formula & space group & system & theory & remark & result \\
\hline
gaseous Ti(OMe)4(OMe2) & - & name: (dimethyl ether)tetramethoxotitanium & binary-encounter-Bethe (BEB) theory on Hartree-Fock orbitals with an ωB97M-V threshold & not checked against measurements & k$_{ion}$ (Maxwellian electrons, k$_{BT}$ = 2 eV) 3.7e-16 m³/s; k$_{ion}$ (Maxwellian electrons, k$_{BT}$ = 3 eV) 3.5e-15 m³/s; k$_{ion}$ (Maxwellian electrons, k$_{BT}$ = 5 eV) 2.7e-14 m³/s; k$_{ion}$ (Maxwellian electrons, k$_{BT}$ = 10 eV) 1.6e-13 m³/s \\
diamond(100)-(2×1), with one H on each dimer atom, after replacing 4.0 H per nm² by Cl & - & cell area 1.01 nm² & HSE06//r2SCAN+rVV10 & r2SCAN+rVV10 missed its lab check on level shifts & VBM of the upper half of the slab vs. vacuum -6.32 eV; local LUMO energy in the slab's upper half (vacuum level as zero) -0.84 eV \\
amorphous oxide of Ga and Zn in the atomic ratio 2:1 & - & Ga atom (bonded to 5 O at 1.85 to 2.01 Å), undefected host, quenched structure no. 6 & LAK on r2SCAN geometries & such values missed their lab check; a learned potential made the glass & gallium-71 quadrupolar coupling C_Q -9.3 MHz \\
wurtzite AlN & P63mc & Sr on Al's site, charge 0, spin 1/2, about Cs symmetry, nucleus: Sr with 5 N at 2.28 to 2.95 Å, part of the defect, 2.28 Å from the atom with the most spin & DFT-HSE06 & - & ⁸⁷Sr quadrupole coupling e²Qq/h 64.5 MHz; electric field gradient asymmetry parameter 0.30; Voronoi spin population of the atom 0.054 electrons; net p-electron spin within the atom's projector augmented-wave sphere 0.028 electrons; atomic d spin population ρ$_d$ (PAW sphere) 0.049 electrons; f-projected spin magnetization within the atom's PAW sphere 0.005 electrons \\
one He atom on free-standing graphene with a trivacancy & - & - & r2SCAN+rVV10 & r2SCAN+rVV10 missed its lab check on the few such cases measured & transition-state energy E$_{TS}$ for crossing the membrane, relative to the free gas 1.36 eV; physical adsorption energy (negative = energetically favorable) -0.016 eV \\
F_N centre near the interface of Al$_2$O$_3$-capped GaN(0001) & - & 0.4 Å into the GaN from its (0001) gallium-face interface with Al$_2$O$_3$ (interface 1) & HISS & one site in one model; includes a wider rearrangement of the stack; the same calculation in HSE06 missed its lab check & (+2/0) charge transition level above the VBM of GaN 2.66 eV; (0/-2) charge transition level above the VBM of GaN 3.95 eV \\
α-cristobalite SiO2(101) with 4.9 single silanols per nm² & - & band of the antisymmetric Hf-Cl stretch of Cl bonded to Hf (one mode per cell) at the reacting site before the step O-HfCl3* + H2Se → O-HfCl2(SeH)* + HCl (earlier: HfCl4 binds at O-H and loses Cl as HCl), 1.6 nm² cell & DFT-PBEsol & - & mean length of the bonds involved in the stretch 2.369 Å \\
ordinary Si–N bond near the interface between the Si$_3$N$_4$ film and the polar surfaces of Al$_{0.25}$Ga$_{0.75}$N & - & 1.1 Å into the amorphous Si3N4 from interface 2, the N face, (000-1), of Al0.25Ga0.75N against Si3N4, total charge 0, reaction: Si-N + H2 → Si-H + H-N & HISS + transition-state theory with a kT/h prefactor & one path at one site in one model; the bonds that change differ from those named; not checked against measurements & log10 k$_f$ (k$_f$ in s⁻¹, ZPE-corrected) at 125 °C -17.3; log10 k$_f$ (k$_f$ in s⁻¹, ZPE-corrected) at 400 °C -4.7; log10 of the ZPE-corrected reverse rate constant in s⁻¹ at 125 °C -16.7; log10 of the ZPE-corrected reverse rate constant in s⁻¹ at 400 °C -4.4 \\